Simulation summary

Compound & Symmetry & System & Theory & Remark & Result \\
\hline
tetragonal YSc₂GaC & P4/mmm & - & r2SCAN meta-GGA & - & density of states within about 0.4 eV of the Fermi level 0.265 states/eV per atom; shear modulus (Hill average) 83.00 GPa; Young's modulus (Hill average) 194.2 GPa; elastic constant C11 221.3 GPa; elastic constant C12 47.96 GPa; elastic constant C13 29.79 GPa \\
rhombohedral Ni₃C & - & point defect Cl_C, 1 in every 8 substituted & r²SCAN+rVV10 & doubtful: the average over energy may be far from the value at the Fermi level itself, and can even change the other way & density of states within about 0.4 eV of the Fermi level 0.586 states/eV per atom \\
hexagonal Ba₆Zn₆Ge₃Sn₂Si & P6̄2m & - & BLYP & - & density of states within about 0.4 eV of the Fermi level 0.304 states/eV per atom \\
triclinic Ti₆CN₂O₃ & P1̄ & neutral point defect C_N, supercell of 36 atoms & HISS & - & density of states within about 0.4 eV of the Fermi level 0.303 states/eV per atom \\
cubic AgCo₄MnSe₈ & F4̄3m & - & r2SCAN meta-GGA & - & density of states within about 0.4 eV of the Fermi level 0.313 states/eV per atom; spin polarisation near the Fermi level 35.32 %; largest spin moment on one atom 4.068 μB \\
monoclinic IrRuPt₈Ni₂Si₈ & Pm & - & HISS+SOC & - & density of states within about 0.4 eV of the Fermi level 0.299 states/eV per atom \\
hexagonal BaPtCu & P6̄m2 & - & HSE12 & - & density of states within about 0.4 eV of the Fermi level 0.272 states/eV per atom \\
orthorhombic CoNi₃Al₄ & Pmmm & - & DFT-LDA & - & density of states within about 0.4 eV of the Fermi level 0.502 states/eV per atom \\
trigonal ordered Sn₀.₅Ge₀.₄₃₇₅Si₀.₀₆₂₅ & P3m1 & - & HSE06 hybrid DFT & doubtful & density of states within about 0.4 eV of the Fermi level 0.079 states/eV per atom \\
α-TiCr₂ & - & point defect Nb_Ti, 1 in every 8 substituted & r²SCAN-L & - & density of states within about 0.4 eV of the Fermi level 0.666 states/eV per atom \\
orthorhombic InGaNAs & Pmm2 & neutral point defect Gaᵢ, supercell of 32 atoms & vdW-DF-cx & - & density of states within about 0.4 eV of the Fermi level 0.158 states/eV per atom \\
monoclinic ordered NbAs₀.₅P₀.₅ & Cm & point defect Hf_Nb (site 3 of 6), doped with 16.7% hafnium & optB88-vdW & - & density of states within about 0.4 eV of the Fermi level 0.521 states/eV per atom \\